{"compound": "V_O near the SiO2/Si3N4 interface", "system": "layer: amorphous SiO2, distance from interface 1: 0.4 Å, bonded atoms: 2 Si", "method": "HSE06", "remark": "one site in one model; the carrier is trapped on other atoms nearby; this method missed its lab check; includes rebonding", "vertical level above valence band of amorphous Si3N4 (charge -2 to -1) [eV]": 2.42, "relaxation energy after the vertical transition (charge -2 to -1) [eV]": 1.39, "mass-weighted displacement ΔQ between the charge states (-1/-2) [amu^½ Å]": 3.4}